Q: What does r²SCAN give for wurtzite zinc oxide (under biaxial strain of -0.8% in the (11$\bar{2}$0) plane)?
A: The calculated smallest valence-to-conduction band gap at the same k-point is 1.222 eV.
In experiments on unstrained ZnO (hexagonal, P63mc), the band gap is 3.3 eV.